Simulation summary

## tetragonal yttrium manganese germanide YMn₂Ge₂ in I4/mmm, tetragonal
r²SCAN+rVV10 results
heat of formation: -0.60 eV per atom

## rhombohedral nickel titanium fluoride NiTiF₆ in R-3, rhombohedral
r²SCAN+U results
maximum local magnetic moment: 1.76 μB
magnetic polarization J: 0.00 T
lowest energy among non-FM spin configurations, referenced to FM: -2 meV per magnetic atom

## α-B2O3 in P3121
r2SCAN results
density: 2.53 g/cc
E_hull (compound itself excluded from the hull): -1925 meV atom⁻¹
cohesive energy: 6.72 eV per atom
expt.: density = 2.56 g/cm³ (B2O3-I (hexagonal)), cohesive energy = 6.4718 eV per atom (hexagonal, 0 K)

## tetragonal strontium vanadium oxide Sr₃VO₅ in P4/mmm, tetragonal
r²SCAN+U results
remark: the magnetic order is undecided
net spin moment: 0.11 μB/atom